Compound	Space group	System	experiment	Method	Remark	Result
Cd₂Zn₃MgO₆	Cm, #8	-	-	HSE06@PBE	-	calculated smallest direct gap 2.094 eV
Al2SeS	R3m	-	-	PET-OMat-S+D3(BJ) (machine-learned potential)	-	lowest optical phonon at the zone centre (negative if imaginary) 64.79 cm⁻¹
β-cristobalite silica	I4̄2d, #122	-	SiO2 (quartz, P3121): band gap = 9.0 eV (approximate)	PBEsol	-	calculated band gap 5.7 eV
Zr₃HfO₈	P4̄m2, #115	(001) plane strained biaxially by +1.6%, remaining dimensions unchanged	-	rev-vdW-DF2	doubtful	hole mass (harmonic mean over directions) 1.496 m_e
Sn₃CGe₂	Cm, #8	-	-	PBE	doubtful: it includes the strain energy of another functional's geometry	formation energy 0.5 eV/atom
Al₂ScLaO₆	Imm2, #44	-	-	r2SCAN+rVV10	-	hole mass (harmonic mean over directions) 1.125 m_e
InTe	Fm-3m	-	-	r2SCAN	without LO-TO splitting	highest zone-center phonon frequency 82 cm-1
BiNbSrS₆	P312, #149	-	-	LDA	-	density of states within about 0.2 eV of the Fermi level 0.438 states/eV per atom
ReSSe	P6̄m2, #187	-	-	rVV10	-	formation energy -0.2 eV/atom
Ni₃PdCo₂Fe₂	Pmm2, #25	+4.5% shear deformation between [100] and [010]	-	EAM (force field)	-	energy relative to the unstrained cell 7.055 meV/atom; shear stress 4.289 GPa
MgSiTa₂O₈	P2, #3	-	-	PBE	-	calculated band gap 3.4 eV
CsCl-type LiAu	-	with the lattice vectors of AuZn	-	PET-OMat-S (machine-learned potential)	-	elastic constant C11 19.32 GPa; elastic constant C12 46.32 GPa; elastic constant C44 30.63 GPa
Fe₄GeSi₃	R3, #146	+3% (0001) biaxial strain	-	MACE-MPA-0 (machine-learned potential)	-	energy relative to the unstrained cell 21.42 meV/atom; mean in-plane stress, positive in tension 9.421 GPa
GeSnO₄	Pmn2₁, #31	-	-	LDA	-	hole mass (harmonic mean over directions) 1.512 m_e
HfSiC₂	P3m1, #156	-	-	PET-OMat-S (machine-learned potential)	without LO-TO splitting	highest zone-center phonon frequency 809 cm-1
Sn₂GeSi₄	R3m, #160	-	-	GFN1-xTB (tight binding)	-	volume 25 Å³/atom